the second intermediate in the aqueous oxidation of the Ga-As bond of Ga(OH)2(H2O)-AsH2 (a cluster model of GaAs) by HO2⁻ (3 further explicit waters, etchant at 1 mol/L, multistep oxidation; at this point: with the bond whole and no new group other than water on the metal after the oxidant has split) was studied in ωB97M-V/SMD//B3LYP-D4, where its Ga-As Wiberg bond order (bond to the leaving group) equals 0.67, its intrinsic atomic orbital charge on the central Ga equals 1.14 e and its intrinsic atomic orbital charge on the leaving As equals 0.83 e.

Within ωB97M-V/SMD//B3LYP-D4, the first saddle point on the reaction path for Ga–As bond rupture by HF in water-solvated Ga(OH)2(H2O)-AsH2 (cluster model for GaAs) (no further explicit waters, etchant at 1 mol/L, a path on which the metal first binds the new group; at this point: Ga-F forms, Ga-O breaks and H transfer) is found to have a Ga-As Wiberg bond order (bond to the leaving group) of 0.98, an intrinsic atomic orbital charge on the central Ga of 1.07 e, an intrinsic atomic orbital charge on the leaving As of -0.10 e and a Ga-F Wiberg bond order (forming bond) of 0.16.